First-principles data

When a Mg-for-Ga substitution (site 1 of 2) in trigonal InGa2P3 [P3m1, No. 156] (1 in 8) is calculated with DFT-PBEsol, the a is 3.955 Å, the c-axis length is 9.786 Å, the ⟨d⟩ from the doped site to its 4 NNs is 2.478 Å and the ΔV_atom/V_atom is 1.261 %.
We ran DFT (r2SCAN) on a Bi-for-Zn substitution in trigonal ordered Hg0.5Zn0.5S0.5Se0.5 [P3m1, No. 156] (1 in 9) and found that its a is 4.159 Å, its c-axis length is 6.755 Å, its ⟨d⟩ from the doped site to its 4 NNs is 2.795 Å and its ΔV_atom/V_atom is 3.779 %.
We ran PBE+D3(BJ) on Mo4SSe3Te4 [P3m1] and found that its a is 3.368 Å and its c-axis length is 26.30 Å.
When a N-for-S substitution in orthorhombic ordered GeS0.5Se0.5 [Pmn2_1, No. 31] (1 in 8) is calculated with rVV10, the a is 3.745 Å, the b is 10.80 Å, the c-axis length is 4.626 Å, the ⟨d⟩ from the doped site to its 3 NNs is 1.963 Å and the ΔV_atom/V_atom is -1.282 %.